With r²SCAN0, we obtain for Mg substituting for Si in orthorhombic BeSiN2 (Pna21) (1 in 16) a theoretical largest gap near E$_F$ of 5.223 eV, a theoretical ε(lowest unoccupied) − ε(highest occupied) of 1.145 eV, a total spin magnetic moment of the cell of 2 μ_B and a largest on-site spin moment of 0.523 μ_B.
With r²SCAN, we obtain for K8BC7 (P1) (middle pair) a total spin magnetic moment of the cell of 2 μ_B, a largest on-site spin moment of 0.170 μ_B and a pair interaction energy (negative = attractive) of -0.005 eV.
With SCAN+rVV10, we obtain for In$_6$Al$_2$P$_7$Sb (No. 160) a theoretical ε(lowest unoccupied) − ε(highest occupied) of 0.000 eV.
Calculations on Ag$_2$CdGeS$_4$ (No. 31) with r²SCAN yield a median optical excitation energy of 5.729 eV.
Calculations on the Pd$_{Sn}$ defect in fluorite-type PtSn$_2$ (No. 225) (1-in-16 replacement) with r²SCAN (remark: doubtful) yield a substitutional energy of -0.03 eV.
Calculations on CdHg$_2$SeTe$_2$(100) surface (No. 36) (13.5 Å thick layer) with DFT-LDA (remark: doubtful: it includes the strain energy of another functional's geometry) yield a surface energy per unit area of 0.29 J m⁻².
Calculations on SrLa$_4$Pt$_4$(100) surface (No. 87) (9.5 Å thick layer) with SevenNet-l3i5 (machine-learned potential) yield a surface energy per unit area of 0.43 J m⁻².
With r²SCAN+D3(BJ)-ATM, we obtain for Mg substituting for Y in YSi2 (P6/mmm) (1 in 8) a DOS within ~0.4 eV of E$_F$ of 0.484 states/eV per atom.
With mBEEF, we obtain for a neutral Mo vacancy (site 2 of 2) in TiMo3Te8 (P-6m2) (36-atom cell, from the pure elements) (remark: doubtful: it includes the strain energy of another functional's geometry) a formation energy of 3.93 eV.
Calculations on AuCu (No. 141) with HSE yield a theoretical band gap of 0.00 eV.
Calculations on a neutral Al vacancy (site 4 of 4) in Al3P2As (P-4m2) (48-atom cell, from the pure elements) with HSE (remark: doubtful: it includes the strain energy of another functional's geometry) yield a formation energy of 4.70 eV.
With GGA-PBEsol, we obtain for TaMo$_7$(10$\bar{1}$0) surface (No. 166) (6.4 Å thick layer) a DOS within ~0.2 eV of E$_F$ of 1.002 states/eV per atom.